With r2SCAN+rVV10, we obtain for a full inhibitor layer of aniline (bound by aniline + OH* → C6H6N* + H2O) on amorphous MoO3 with 4.1 OH per nm² (a model of molybdenum's native oxide) (1.46 nm² cell, 2.7 molecules per nm²) (remark: this method missed its lab check on layers' densities and losses; one patch of a glass that a learned potential made; this layer may not form) a mean reaction energy per molecule of 0.06 eV and a reaction energy of putting back the most weakly held molecule of 0.07 eV.

Calculations on a full inhibitor layer of trichloro(propyl)silane (bound by Si(nPr)Cl3 + H* → SiC3H7Cl2* + HCl) on a-Si3N4 surface bearing 4.3 NH2 groups and 4.3 NH groups per nm² (supercell area 1.16 nm², surface density 2.6 molecules per nm²) with HSE06-D3(BJ)//r2SCAN+rVV10 (remark: r2SCAN+rVV10 missed its lab check on layers' densities and losses; one patch of a glass that a learned potential made; sensitive to the site; the slab has a lower form) yield a mean reaction energy per molecule of -0.44 eV and a reaction energy of putting back the most weakly held molecule of -0.24 eV.

With ωB97M-V//r2SCAN+rVV10, we obtain for a full inhibitor layer of acetylacetone (enol) (bound by Hacac + H* → C5H7O2* + H2) on Si(100)-(2×1):H with one H per dimer atom (supercell area 1.18 nm², surface density 3.4 molecules per nm²) (remark: r2SCAN+rVV10 missed its lab check on layers' densities and losses; this layer may not form) a mean reaction energy per molecule of -0.44 eV and a reaction energy of putting back the most weakly held molecule of -0.37 eV.

With HSE06-D3(BJ)//r2SCAN+rVV10, we obtain for a full inhibitor layer of pentanenitrile (bound by BuCN + H* → C5H10N*) on amorphous Al2O3 with 7.2×10¹⁴ OH/cm² (supercell area 1.11 nm², surface density 4.5 molecules per nm²) (remark: r2SCAN+rVV10 missed its lab check on layers' densities and losses; one patch of a glass that a learned potential made; sensitive to the site; the slab has a lower form; this layer may not form) a mean reaction energy per molecule of -1.21 eV and a reaction energy of putting back the most weakly held molecule of -0.80 eV.

Calculations on a full inhibitor layer of benzotriazole (bound by benzotriazole + OH* → C6H4N3* + H2O) on amorphous SiO2 with 4.1×10¹⁴ OH/cm² (supercell area 1.45 nm², surface density 2.1 molecules per nm²) with HSE06-D3(BJ)//r2SCAN+rVV10 (remark: r2SCAN+rVV10 missed its lab check on layers' densities and losses; one patch of a glass that a learned potential made; the full layer is unfavourable at 200 °C and 100 Pa; the slab has a lower form) yield a mean reaction energy per molecule of 0.22 eV and a reaction energy of putting back the most weakly held molecule of 0.31 eV.

With RPBE//r2SCAN+rVV10, we obtain for a full inhibitor layer of isopropanol (bound by iPrOH → C3H7O* + ½ H2) on bare tungsten(110) (supercell area 1.48 nm², surface density 4.0 molecules per nm²) (remark: r2SCAN+rVV10 missed its lab check on layers' densities and losses) a mean reaction energy per molecule of -0.33 eV and a reaction energy of putting back the most weakly held molecule of 0.52 eV.

With RPBE//r2SCAN+rVV10, we obtain for a full inhibitor layer of trimethylamine (bound by NMe3 → C3H8N* + ½ H2) on bare copper(111) (supercell area 1.48 nm², surface density 2.7 molecules per nm²) (remark: r2SCAN+rVV10 missed its lab check on layers' densities and losses; the full layer is unfavourable at 200 °C and 100 Pa; this layer may not form) a mean reaction energy per molecule of 1.54 eV and a reaction energy of putting back the most weakly held molecule of 1.77 eV.

With r2SCAN+rVV10, we obtain for a full inhibitor layer of butanethiol (bound by BuSH + OH* → C4H9S* + H2O) on model native oxide of Cu: Cu2O(100), bridging OH coverage 5.6 per nm² (supercell area 1.43 nm², surface density 5.6 molecules per nm²) (remark: this method missed its lab check on layers' densities and losses) a mean reaction energy per molecule of -1.31 eV and a reaction energy of putting back the most weakly held molecule of -1.48 eV.

With ωB97M-V//r2SCAN+rVV10, we obtain for a full inhibitor layer of aniline (bound by aniline → C6H6N* + H*) on bare amorphous HfO2 surface (supercell area 1.19 nm², surface density 1.7 molecules per nm²) (remark: r2SCAN+rVV10 missed its lab check on layers' densities and losses; one patch of a glass that a learned potential made) a mean reaction energy per molecule of -2.18 eV and a reaction energy of putting back the most weakly held molecule of -2.48 eV.

With r2SCAN+rVV10, we obtain for a full inhibitor layer of butanethiol (bound by BuSH + OH* → C4H9S* + H2O) on hydroxylated (0001) surface of hexagonal La2O3 with 10.0 OH groups per nm² (supercell area 1.20 nm², surface density 5.8 molecules per nm²) (remark: this method missed its lab check on layers' densities and losses; the slab has a lower form) a mean reaction energy per molecule of -0.12 eV and a reaction energy of putting back the most weakly held molecule of 0.04 eV.

With rev-vdW-DF2//r2SCAN+rVV10, we obtain for a full inhibitor layer of butanal (bound by butanal → C4H7O* + ½ H2) on bare platinum(111) (supercell area 1.67 nm², surface density 5.4 molecules per nm²) (remark: r2SCAN+rVV10 missed its lab check on layers' densities and losses) a mean reaction energy per molecule of -1.04 eV and a reaction energy of putting back the most weakly held molecule of -0.66 eV.

With optB88-vdW//r2SCAN+rVV10, we obtain for a full inhibitor layer of bis(dimethylamino)dimethylsilane (bound by SiMe2(NMe2)2 + 2 H* → SiC4H13N* + C2H7N) on a-WO3 surface (4.1 OH nm⁻²) representing the native oxide of tungsten (supercell area 1.46 nm², surface density 2.0 molecules per nm²) (remark: r2SCAN+rVV10 missed its lab check on layers' densities and losses; one patch of a glass that a learned potential made; the first product reacted further) a mean reaction energy per molecule of -1.45 eV and a reaction energy of putting back the most weakly held molecule of -0.91 eV.

With optB88-vdW//r2SCAN+rVV10, we obtain for a full inhibitor layer of bis(dimethylamino)dimethylsilane (bound by SiMe2(NMe2)2 → SiC6H17N2* + ½ H2) on bare molybdenum(110) (supercell area 1.54 nm², surface density 2.0 molecules per nm²) (remark: r2SCAN+rVV10 missed its lab check on layers' densities and losses; the full layer is bonded otherwise than a lone molecule) a mean reaction energy per molecule of -1.29 eV and a reaction energy of putting back the most weakly held molecule of -0.72 eV.

With r2SCAN+rVV10, we obtain for a full inhibitor layer of pentanenitrile (bound by BuCN → C5H8N* + ½ H2) on bare ruthenium(0001) (supercell area 1.57 nm², surface density 2.5 molecules per nm²) (remark: this method missed its lab check on layers' densities and losses) a mean reaction energy per molecule of -1.50 eV and a reaction energy of putting back the most weakly held molecule of -1.17 eV.

Calculations on a full inhibitor layer of (dimethylamino)trimethylsilane (bound by SiMe3(NMe2) + H* → SiC3H9* + C2H7N) on (2×1)-reconstructed Si0.5Ge0.5(100) with each dimer atom capped by one H (supercell area 1.22 nm², surface density 2.4 molecules per nm²) with optB88-vdW//r2SCAN+rVV10 (remark: r2SCAN+rVV10 missed its lab check on layers' densities and losses; this layer may not form) yield a mean reaction energy per molecule of -0.07 eV and a reaction energy of putting back the most weakly held molecule of 0.13 eV.

With optB88-vdW//r2SCAN+rVV10, we obtain for a full inhibitor layer of hexanethiol (bound by HexSH → C6H13S* + ½ H2) on clean (100)-oriented TiN surface (supercell area 1.78 nm², surface density 5.6 molecules per nm²) (remark: r2SCAN+rVV10 missed its lab check on layers' densities and losses) a mean reaction energy per molecule of -1.77 eV and a reaction energy of putting back the most weakly held molecule of -1.83 eV.

With r2SCAN+rVV10, we obtain for a full inhibitor layer of butanethiol (bound by BuSH + OH* → C4H9S* + H2O) on amorphous InGaZnO4 with 6.9×10¹⁴ OH/cm² (supercell area 1.16 nm², surface density 5.2 molecules per nm²) (remark: this method missed its lab check on layers' densities and losses; one patch of a glass that a learned potential made; the slab has a lower form) a mean reaction energy per molecule of -0.46 eV and a reaction energy of putting back the most weakly held molecule of -0.11 eV.

Calculations on a full inhibitor layer of aniline (bound by aniline → C6H6N* + H*) on clean (110)-oriented RuO2 surface (supercell area 1.18 nm², surface density 1.7 molecules per nm²) with RPBE//r2SCAN+rVV10 (remark: r2SCAN+rVV10 missed its lab check on layers' densities and losses; another form of the layer is likelier; its electronic state is in doubt) yield a mean reaction energy per molecule of -0.57 eV and a reaction energy of putting back the most weakly held molecule of -0.59 eV.